formula, space group, system, functional, result
lithium hydroselenide, #9, under uniaxial strain of +1.6% in the [001] direction, optB88-vdW, theoretical direct band gap 2.682 eV
Cd2Be2S3Se, #160, "under uniaxial strain of -1.5% in the [1-100] direction, other dimensions fixed", HSE06, theoretical direct band gap 2.587 eV
Ag2Ga2S3Te, C2, -1.5% biaxial strain in the (010) plane, HSE06, theoretical direct band gap 1.915 eV; E_strained − E_unstrained 2.291 meV per atom; average in-plane stress (tensile positive) -1.049 GPa
SrMg2Ti2O7, Imm2, -3% uniaxial strain along [100], RS-DDH, theoretical direct band gap 5.261 eV